According to r2SCAN+rVV10 on rev-vdW-DF2 geometries, an ordered monolayer of the thiol C2H6S (R-SH → RS* + ½ H2, R = ethyl) on bare Cu(111) (4.55 molecules per nm², 1 per cell) (remark: not checked against measurements) has a work function of the bare surface of 4.96 eV.
At the optB88-vdW on rev-vdW-DF2 geometries level, an ordered monolayer of the alcohol C4H10O (R-OH → RO* + ½ H2, R = butyl) on bare W(110) (4.72 molecules per nm², 1 per cell) (remark: not checked against measurements; noisy by about 0.05 eV) shows a work function of the bare surface of 5.07 eV.